Simulation summary

orthorhombic Sr2Ge [Pnma], carriers: holes / HSE06 without spin-orbit coupling, at 300 K / valence-band DOS mass m_d* (HSE06 without SOC) 1.34 m_e